DFT results

At the DFT-HSE06 level, a near-interface Si dangling bond with two C and one N back-bonds at nitrided SiO₂ on 4H-SiC(112̄0) (0.6 Å into the 4H-SiC from interface 1, total charge 0, reaction: Si-H + NH3 → Si-NH2 + H2) (remark: one path at one site in one model; the bonds that change differ from those named; not checked against measurements) shows an energy of the transition state relative to the neutral passivated site alone and NH3 in the gas of 1.76 eV.